Simulation summary

## Ag2BaSiS3Se in #35
DD-RSH-CAM results
calculated minimum direct band gap: 2.385 eV

## Zn2Hg2SeTe3 in #156
r²SCAN results
formation enthalpy: -0.4 eV atom⁻¹

## RhV2S4Se2 in #156
rev-vdW-DF2 results
near-Fermi-level density of states (DOS, window half-width ≈ 0.2 eV): 0.632 states/eV per atom
spin polarization around the Fermi energy: -31.91 %
maximum spin magnetic moment on a single atom: 0.712 μB

## CaCoPtSi2 in I-4m2
SevenNet-0 (machine-learned potential) results
remark: without LO-TO splitting
highest Γ-point phonon frequency: 353 cm⁻¹

## Cu6PtCo in #187
PBEsol+DMFT results
largest persistent d-electron local moment in the paramagnet: 1.536 μB
maximum instantaneous local moment of a d shell: 1.786 μB
QP mass enhancement: 4.118

## Ag4Au5Zn in P2/m, -0.5% uniaxial strain along [100]
r²SCAN results
longest Ag–neighbour distance in the first coordination sphere: 3.088 Å

## CdLaPS in #166
B3PW91 results
calculated electronic band gap: 1.8 eV

## WSr3O6 in #12, +1% biaxial strain in the (010) plane
HSE06 results
V/N: 15 Å^3/atom